First-principles data

Crystal; Symmetry; System; Theory; Remark; Result; measured
zinc-blende InSb; F-43m; -; DFT (PBEsol); -; bulk modulus B0 43 GPa; bulk modulus = 46.5 GPa (300 K, from single-crystal elastic constants)
CuPt-ordered InGaP2; R3m; (11-20) surface, 4.0 Å film; DFT-LDA; -; valence band maximum below the vacuum level 5.69 eV; -
TiSn₂S₆; P-3m1; Zr substitutional on Sn, 1 out of 8; PET-OMat-S (machine-learned potential); doubtful: it includes the strain energy of another functional's geometry; substitution energy E_sub -2.93 eV; -
3C-GaP; -; (110)-oriented surface, t_film = 11.7 Å; HSE06@PBE; -; calculated energy band gap 1.87 eV; GaP (F-43m): band gap = 2.25 eV (p-type)